Calculated properties

TiNbB2 (Amm2), (010) surface, 6.6 Å film by DFT (LDA) → DOS near EF (about ±0.2 eV) 0.793 states/eV per atom